Simulation summary

| Formula | Symmetry | Method | Formation energy [eV per atom] |
|---|---|---|---|
| Hf15Ti7WMoO48 | Cmm2 | r2SCANh | -3.50 |